## P on the Si site at the (114)[1-10] symmetric tilt grain boundary in C11b WSi2, one solute atom per 0.82 nm²
RPBE results
remark: not checked against measurements
energy change on moving the solute from a substitutional site in bulk WSi2 to the most stable segregation site: -0.58 eV